Compound & System & Theory & Shortest Al-Ru distance [Å] & Bader charge of the Al solute [e] & Expansion normal to the boundary, relative to the clean one [Å] \\
\hline
Al at the (10-11)[1-210] symmetric tilt grain boundary in hcp Ru & substituting for Ru, 2.53 solute atoms per nm² & r²SCAN & 2.54 & 2.09 & -0.02 \\